First-principles data

HISS run on V_Si near the interface of HfO₂/SiO₂ on Si(001), in Si, d = 4.4 Å from interface 1 (top Si(001) face/SiO₂), site CN = 4 (Si) (remark: one site in one model; a metastable level in HSE06; the defect moves or rebonds away from this site; a nearby site is lower; a lower state of another sort isn't counted; not converged with the cell's size; the same calculation in HSE06 missed its lab check) finished: thermodynamic transition level ε(+2/+1) relative to the Si valence band maximum = 0.26 eV